{"compound": "In4Al2NAs5", "space_group": "P3m1", "method": "r²SCAN", "elastic modulus C44 [GPa]": 26.12, "ν (Hill average)": 0.300, "aggregate compressional wave velocity VP [km/s]": 4.625, "vt (polycrystal) [km/s]": 2.472, "Debye temperature from elastic constants [K]": 284.1}
{"compound": "BaSr2RuSb2O6", "space_group": "P3m1", "system": "+3% biaxial strain in the (0001) plane", "method": "HSE", "electronic density of states near the Fermi level (within about 0.4 eV) [states/eV per atom]": 0.235}
{"compound": "Ni3O4", "space_group": "Cmmm", "method": "r²SCAN", "calculated band gap [eV]": 0.00}
{"compound": "V10Os", "space_group": "C2/m", "method": "MACE-MPA-0 (machine-learned potential)", "B0 [GPa]": 216}
{"compound": "GaSeTe", "space_group": "P1", "method": "rMGGAC", "conduction-band effective mass [m_e]": 0.30}
{"compound": "Li8Cu", "space_group": "I4/mmm", "system": "+2% biaxial strain in the (100) plane", "method": "r2SCAN+D3(BJ)", "electronic density of states near the Fermi level (within about 0.2 eV) [states/eV per atom]": 0.428}
{"compound": "C34H22S4", "space_group": "C2/m", "system": "under an applied pressure of 1 GPa", "method": "rVV10", "remark": "doubtful", "conduction-band effective mass [m_e]": 1.59}
{"compound": "rhombohedral perovskite BiAlO3", "system": "biaxial ε∥ = +1%, (11-20) plane", "method": "PBEsol+D3", "calculated band gap [eV]": 2.89}
{"compound": "La3Cu2Cd4", "space_group": "C2/m", "method": "HSE12", "calculated band gap [eV]": 0.00}
{"compound": "SrAg2Sn3", "space_group": "P6/mmm", "system": "lattice parameters set to SrAg2Al3 values", "method": "r²SCAN", "mean nearest-neighbor separation [angstrom]": 2.824, "average nearest-neighbor distance at the 8-coordinate Sn site [angstrom]": 2.776}
{"compound": "AgCu5Sn2", "space_group": "Pmm2", "method": "GGA-PBEsol", "calculated band gap [eV]": 0.00}
{"compound": "Fe7Al", "space_group": "I4/mmm", "system": "biaxial ε∥ = +2.4%, (001) plane", "method": "GGA-PBEsol", "strain energy Es [meV atom⁻¹]": 7.103, "mean in-plane normal stress in the tension-positive convention [GPa]": 3.784}